DFT results

* In-Ga-O in the amorphous phase (In:Ga at. ratio 3:1), In atom (with a share of the trapped electrons; neighbours O at 2.15, 2.24, 2.29 and 2.29 Å; nearest metal In at 2.88 Å; 2.81 Å from the defect) at interstitial H (charge -1; as a hydroxyl; nearest metals In at 2.5 Å, Ga at 2.7 Å, In at 2.8 Å, In at 2.8 Å and In at 3.1 Å): DFT-r2SCAN (remark: not checked against measurements; a learned potential made the glass; metals trap two of the electrons, and in HSE06 such forms are almost never as stable as charge +1; without the cell's charged background, about 0.2 eV higher per unit of positive charge; with the core hole its sign may differ) initial-state In 1s core-level binding energy shift relative to the In average in the defect-free film 0.22 eV, initial-state contribution to the In 1s binding energy shift, referenced to the same atom with no defect present -0.19 eV